Simulation summary

1. gas-phase electron-impact ion-pair formation GeH$_2$Br + e⁻ → GeH$_2$⁺ (weakly bound complex) + Br⁻ + e⁻: CCSD(T)//ωB97X-D3(BJ) (remark: not checked against measurements) thermochemical onset at 0 K 8.01 eV
2. interstitial H in amorphous In-Ga-Zn oxide (In:Ga:Zn = 1:1:4), 156-atom sample no. 2, Fermi level at the conduction band minimum, against ½H2: HSE06 (remark: a learned potential made the glass; not checked against measurements; includes a lasting rearrangement of the glass) ΔE$_f$ of OH adjacent to two trapped electrons at its lowest-energy site (q = -1) 0.32 eV